Crystal	Space group	System	Method	Remark	Ionization potential [eV]
ordered Sn0.25Si0.25Ge0.5	R3m	(11-20) face, film thickness: 8.2 Å, termination: H	WC	-	4.52
ordered Ga0.8Al0.2Sb	R3m	(11-20) face, 4.4 Å thick	PBE	-	4.88
La3LuO6	P3m1	(11-20) surface, 3.9 Å film	PBE	-	4.23
MoSSe	P6_3mc	isolated sheet, 1 ML	LDA	doubtful	5.53
Li3PS2Se2	Fmm2	(110) face, 14.4 Å thick	PBE	-	5.96
NbO5V	Cm	(010) face, 9.2 Å thick	PBEsol	-	6.68
BaF6Sn	R-3	(11-20) face, 11.4 Å thick	r2SCAN	-	9.72
β-Si3N4	P63/m	(0001) surface, 4.4 Å film	PW91	-	5.88